ordered Sn0.6Si0.4 (Cm), -2% equibiaxial strain in (001); GFN1-xTB (tight binding); mean atomic volume: 27 Å^3/atom